Compound & Space group & System & Functional & Remark & Result \\
\hline
rhombohedral ZnTi$_2$N & R$\bar{3}$m & +1.6% uniaxial strain along [1-100] & OFR2 & - & density of electronic states g(E) within roughly 0.2 eV on either side of the Fermi level 0.632 states/eV per atom; Fermi-surface average of v$_F$ 2.925 10⁵ m/s \\
rhombohedral Cr$_2$VRu$_2$N$_5$ & R3m & - & mBEEF & doubtful & density of electronic states g(E) within roughly 0.2 eV on either side of the Fermi level 0.566 states/eV per atom; spin polarization near the Fermi level -28.98 %; maximum spin magnetic moment on a single atom 2.781 μ_B \\
Sc2Au2Zn3 & C2/m & -2.4% biaxial strain in the (100) plane & DFT (PBEsol) & - & density of electronic states g(E) within roughly 0.2 eV on either side of the Fermi level 0.553 states/eV per atom; total energy per atom referenced to zero strain 9.633 meV per atom; average of the two in-plane principal stresses (tension taken as positive) -3.771 GPa \\
rhombohedral Pd$_2$Te$_3$ & R$\bar{3}$m & - & SCAN & doubtful & density of electronic states g(E) within roughly 0.2 eV on either side of the Fermi level 0.382 states/eV per atom \\
HfNb2P & Cmcm & +3% biaxial strain in the (001) plane & DFT (PBEsol) & - & density of electronic states g(E) within roughly 0.2 eV on either side of the Fermi level 0.441 states/eV per atom; total energy per atom referenced to zero strain 27.30 meV per atom; average of the two in-plane principal stresses (tension taken as positive) 8.481 GPa \\
hexagonal PtZr$_3$Hf$_3$Sb$_2$ & P$\bar{6}$2m & +2% biaxial strain in the (0001) plane & HSE06 hybrid DFT & - & density of electronic states g(E) within roughly 0.2 eV on either side of the Fermi level 0.389 states/eV per atom; average of the two in-plane principal stresses (tension taken as positive) 4.740 GPa \\
Zr2CoNiSb2 & P-4m2 & - & PBEsol+SOC & - & density of electronic states g(E) within roughly 0.2 eV on either side of the Fermi level 0.454 states/eV per atom \\
omega-phase titanium & - & +1.2% shear strain between [11-20] and [1-100] & rVV10 & - & density of electronic states g(E) within roughly 0.2 eV on either side of the Fermi level 1.035 states/eV per atom; Fermi-surface average of v$_F$ 2.156 10⁵ m/s \\
tetragonal Al$_4$Pd$_5$Mg & P4/mmm & -2% biaxial strain in the (100) plane & HSE06 hybrid DFT & - & density of electronic states g(E) within roughly 0.2 eV on either side of the Fermi level 0.267 states/eV per atom \\
MoPd8 & I4/mmm & +1.5% biaxial strain in the (001) plane & optB88-vdW & doubtful: the average over energy may be far from the value at the Fermi level itself, and can even change the other way & density of electronic states g(E) within roughly 0.2 eV on either side of the Fermi level 0.884 states/eV per atom \\
PbCoS2 & P4/nmm & - & MS-PBEl & - & density of electronic states g(E) within roughly 0.2 eV on either side of the Fermi level 0.327 states/eV per atom; spin polarization near the Fermi level 3.61 %; maximum spin magnetic moment on a single atom 1.186 μ_B \\
RuCu6Pd2 & Immm & - & r2SCAN meta-GGA & doubtful & density of electronic states g(E) within roughly 0.2 eV on either side of the Fermi level 0.522 states/eV per atom \\